{"compound": "orthorhombic TaW5Li4", "space_group": "Cmmm, orthorhombic", "method": "r2SCAN+D3(BJ)", "average volume per atom [Å³/atom]": 15.5}
{"compound": "trigonal GaAlSeS", "space_group": "P3m1, trigonal", "system": "(0001) biaxial strain, ε = -3%", "method": "PBEsol+D3(BJ)", "calculated E_g^dir [eV]": 2.117}
{"compound": "tetragonal In2AlBN4", "space_group": "I-4, tetragonal", "method": "r2SCAN meta-GGA", "average volume per atom [Å³/atom]": 11.2}
{"compound": "trigonal Pb4S3SeTe4", "space_group": "P3m1, trigonal", "method": "rVV10", "average volume per atom [Å³/atom]": 30.6}
{"compound": "monoclinic CsKIn2O2", "space_group": "Cm, monoclinic", "method": "HSE06 hybrid DFT", "minimum optical phonon frequency ω_min at the Γ point (imaginary modes negative) [cm-1]": 49.69}
{"compound": "tetragonal Hf2Ge", "space_group": "I4/mcm, tetragonal", "method": "r2SCAN+rVV10+SOC", "average volume per atom [Å³/atom]": 19.0}
{"compound": "rhombohedral RbBiIn2I6", "space_group": "R3, rhombohedral", "method": "HSE06 hybrid DFT", "E_f [eV atom⁻¹]": -0.80}
{"compound": "tetragonal TiZr2Al", "space_group": "I4/mmm, tetragonal", "system": "keeping the ScZr2Al lattice", "method": "DFT (PBEsol)", "ρ_ph(300 K) in the ab plane [μΩ cm]": 42.68, "ρ_c (phonon-limited, 300 K) [μΩ cm]": 102.1, "electron-phonon coupling constant λ": 0.629, "electron mean free path at 300 K [nm]": 2.610}
{"compound": "WAgNi4", "space_group": "F-43m", "method": "HISS", "calculated bandgap [eV]": 0.00}
{"compound": "Pd2CuAl", "space_group": "Fmmm", "method": "AM05", "calculated bandgap [eV]": 0.00}
{"compound": "hexagonal BaSrAu4", "space_group": "P6/mmm, hexagonal", "method": "PET-OMat-S (machine-learned potential)", "bulk modulus K [GPa]": 46}
{"compound": "trigonal Mg3Cu3S4Te2", "space_group": "P3m1, trigonal", "system": "under 1 GPa pressure", "method": "r2SCAN meta-GGA", "minimum optical phonon frequency ω_min at the Γ point (imaginary modes negative) [cm-1]": 14.90}